| Crystal | System | Functional | Remark | Segregation-induced change in ideal GB tensile strength relative to the clean GB [%] |
|---|---|---|---|---|
| O interstitial at the Σ5 (310)[001] symmetric tilt GB in fcc Cu | coverage of 1 O per 0.20 nm² of grain boundary, strained in tension perpendicular to the boundary at 0 K without Poisson contraction, 40-site bicrystal supercell with a smallest lateral dimension of 3.6 Å and boundaries separated by 12 Å | PBEsol | not checked against measurements | -28.0 |